Formula, Symmetry, System, Functional, Remark, Result
SnMgSTe, "R3m, No. 160", "-1.5% equibiaxial strain in (0001), other strain components zero", rev-vdW-DF2, doubtful: the gap is so narrow that the bands may be crossed or inverted, calculated bandgap energy 0.1 eV
GdPrNi12P7, P-6, -, PBE+U, -, volume 13 Å3/atom
Mn6RuPtO2, P4/mmm, -, WC, -, calculated bandgap energy 0.0 eV
SiO₂ (silicon dioxide), "I4₁/amd, No. 141", -0.8% [100] uniaxial strain, SevenNet-0+D3(BJ) (machine-learned potential), -, wavenumber of the lowest-lying optical phonon at the Brillouin zone centre (negative if imaginary) 305.2 cm^-1